Simulation summary

CsKSb2O4 (space group C2) by r2SCAN+rVV10 (remark: doubtful: it includes the strain energy of another functional's geometry) => alloy formation enthalpy from the C2/c parent compounds CsSbO2 and KSbO2 28.82 meV atom⁻¹